| formula | functional | remark | Ea for hopping on the upper terrace [eV] | edge-diffusion activation barrier at the lower step edge (hop mechanism) [eV] | hopping barrier for interlayer transport down the step, measured from the upper-edge site [eV] | ES barrier for descent by hopping, E_saddle(step) − E_saddle(terrace) [eV] | interlayer diffusion barrier by the exchange (push-out) mechanism, from the upper step edge [eV] | ΔEES for the exchange mechanism, ETS(descent) − ETS(terrace) [eV] |
|---|---|---|---|---|---|---|---|---|
| Co adatom at a close-packed Au(100) step | PBEsol | the same calculation in r2SCAN+rVV10 missed its lab check on barriers | 1.084 | 0.675 | 1.295 | 0.202 | 0.336 | -0.757 |